With HSEsol, we obtain for Cs2ErInBr6 (P21/c) (remark: 4f levels left out) a theoretical band gap of 3.82 eV.
With r2SCAN, we obtain for tetragonal Mn2GaGe (I4/mmm) a formation energy of -0.13 eV per atom.
Calculations on monoclinic TlBiZr2S6 (P21/m) (no spin) with r²SCAN+rVV10 yield a volume of 23.7 Å³ per atom.
Calculations on hexagonal Mg3FeInN4 (P63mc) with r2SCAN yield a largest atomic moment of 3.44 μB, a magnetisation of 0.00 T and a lead of parallel spins over the best other order of -356 meV per magnetic atom.
Calculations on tetragonal LiFe2Ga4 (I4/mmm) with r2SCAN yield a formation energy of -0.13 eV per atom.
Calculations on triclinic Ag2CrCO2F6 (P-1) with r2SCAN yield a volume of 15.1 Å³ per atom.
With r²SCAN+rVV10, we obtain for monoclinic ZrIrS4 (Pm) a formation energy of -1.01 eV per atom.
Calculations on ReC (P-6m2) with r2SCAN yield a bulk modulus of 435 GPa.
With r2SCAN, we obtain for CaCu5-type ThNi5 a net magnetic moment of 0.23 μB per atom.
With r²SCAN+rVV10, we obtain for monoclinic CrFe3As3 (P21/m) a volume of 17.0 Å³ per atom.
With r²SCAN+rVV10, we obtain for monoclinic Sn2RuSe6 (C2/m) (no spin) a volume of 24.1 Å³ per atom.
With r2SCAN, we obtain for cubic CaIn (Pm-3m) a density of 4.55 g/cm³, an energy above competing phases of -38 meV/atom, a cohesive energy of 2.83 eV/atom and a states at Fermi level of 0.42 per eV per atom.
Calculations on trigonal InTiIrO5 (P3m1) with r²SCAN+U (remark: the magnetic order is undecided) yield a largest atomic moment of 0.12 μB, a magnetisation of 0.04 T and a size of the spin polarisation at Fermi level of 64 %.
With r²SCAN+rVV10, we obtain for cubic CaCr2Se4 (Fd-3m) a shear modulus of 11 GPa and a Young's modulus of 30 GPa.
Calculations on BiGa2O5 (Pmc21) with r²SCAN+rVV10 yield a theoretical band gap of 0.00 eV.
Calculations on orthorhombic Cs4PH2I3 (Fmm2) with r2SCAN yield a volume of 38.6 Å³ per atom.